Al3BiO6 in Pcca, no. 54 / r²SCAN+rVV10 / crystallographic density Dx 6.23 g/cm3 / formation energy with respect to competing phases 34 meV per atom / cohesion energy 5.93 eV per atom